First-principles data

DD-r2SCAN + one-dimensional multiphonon theory with HSE06 coupling gives P on O's site in monoclinic HfO2 in P21/c (on the O site with 3 Hf neighbours at a mean 2.08 Å, net spin 0 μB at charge +3 and 1 μB at charge +2, in a metastable form at charge +3) (remark: it has rearranged away from the named sites; one charge is never the lowest (negative U); one vibration describes it poorly; other routes probably dominate; depends on where the coupling is taken; such values missed their lab check badly, and real capture can be far faster) a direct multiphonon-emission cross section for conduction-band electron capture at 300 K, q = +3 of 8.4e-21 cm².